Simulation summary

Crystal & System & Theory & Remark & C_Q(¹⁷O) [MHz] \\
\hline
amorphous InGaZnO4 with a low mass density of 4.75 g cm⁻³ & O atom (bonded to 2 In and 1 Ga; 3.20 Å from the defect) at an O vacancy (charge 0; the missing O was bonded to 3 In; nearest metals In at 1.8 Å, In at 1.9 Å, In at 2.3 Å, Ga at 3.2 Å and Zn at 3.6 Å) & HSE06 on r²SCAN geometries & such values missed their lab check; a learned potential made the glass & 4.58 \\